According to r2SCAN+rVV10, polar orthorhombic ZrO2 (space group Pca2_1) with 3.12% of the cations replaced by La and 3.12% by V (stress-free, one quasi-random Zr30LaVO64 cell) has an ECN of La of 6.8, a mean bond length at La sites of 2.370 Å, an ECN of Zr of 6.5, a mean bond length at Zr sites of 2.141 Å, an ECN of V of 4.7 and a mean bond length at V sites of 1.843 Å. At the r2SCAN+rVV10 level, tetragonal (P42/nmc) HfO2 with La on 12.5% of the cation sites and compensating vacancies on 3.12% of the O sites, with the dopants filling adjacent cation planes in turn, normal to the polar phase's c axis (stress-free, Hf28La4O62 cell) (remark: the tetragonal cell is distorted, and is tetragonal only on average; the atoms moved further after the cell was relaxed, which leaves some stress) shows an ECN of La of 7.3, a mean bond length at La sites of 2.437 Å, an ECN of Hf of 6.6, a mean bond length at Hf sites of 2.134 Å, an ECN of O of 3.3 and a mean bond length at O sites of 2.148 Å.